Simulation summary

* Ti2ReS3Se3 [Cm]: r2SCAN+rVV10 calculated bandgap 0.00 eV